Computed values

1. Al3BN4 (Cmc2_1), neutral native Al interstitial, 32-atom cell, from the pure elements: r2SCAN+D3(BJ) (remark: doubtful: it includes the strain energy of another functional's geometry) defect formation enthalpy ΔHf 5.72 eV
2. Ga2AlPAs2 (P3m1), neutral Ga-on-As antisite (next to 4 Ga), 24-atom cell, from the pure elements: vdW-DF2 (remark: doubtful: it includes the strain energy of another functional's geometry) defect formation enthalpy ΔHf 1.39 eV
3. Ga2AsP (P3m1), neutral P antisite on the As site (site 1 of 3), 36-atom cell, from the pure elements: SevenNet-0 (machine-learned potential) defect formation enthalpy ΔHf -0.20 eV
4. AlInO3 (R32), neutral O vacancy (2-fold site), 40-atom cell, from the pure elements: DFT-PBE defect formation enthalpy ΔHf 4.92 eV